First-principles data

With G₀W₀@r²SCAN (with r²SCAN's spin-orbit coupling added), we obtain for Hg3(BF4)AsS (P3m1) a calculated minimum direct band gap (G0W0+SOC) of 4.11 eV and a calculated offset of the smallest direct gap above the band gap in G0W0 with SOC of 0.51 eV. With G₀W₀@r²SCAN (with r²SCAN's spin-orbit coupling added), we obtain for InAlO3 (R3c) a calculated minimum direct band gap (G0W0+SOC) of 4.80 eV and a calculated offset of the smallest direct gap above the band gap in G0W0 with SOC of 0.00 eV. With G₀W₀@r²SCAN, we obtain for CaAl4O7 (C2/c) a calculated minimum direct band gap (G0W0+SOC) of 7.25 eV and a calculated offset of the smallest direct gap above the band gap in G0W0 with SOC of 0.00 eV. Calculations on CdBe4Te5 (I-4) with G₀W₀@r²SCAN (with r²SCAN's spin-orbit coupling added) yield a calculated minimum direct band gap (G0W0+SOC) of 3.69 eV and a calculated offset of the smallest direct gap above the band gap in G0W0 with SOC of 0.64 eV.